* AgAuAs2Te2 (P-1): r2SCAN+rVV10 volume 25 Å³/atom
* Sc3Ta3Au4 (P4/mmm): PBEsol volume 18 Å³/atom
* Co3Mn7O11 (Pm): r2SCAN+U volume 11 Å³/atom
* Cd₂AgTlTe₄ (Pmn2₁, no. 31): r2SCAN+rVV10 volume 35 Å³/atom
* InMoTi₂Sc₂ (P4/mmm, no. 123): PBEsol volume 19 Å³/atom
* K2TlZn6Sc3O12 (C2/m): r2SCAN volume 13 Å³/atom
* AlRu₂Ge₂ (P-4c2, no. 116): r2SCAN+rVV10 volume 15 Å³/atom
* ordered RuGe₀.₇₅Si₀.₂₅ (R3, no. 146), no spin: r2SCAN volume 14 Å³/atom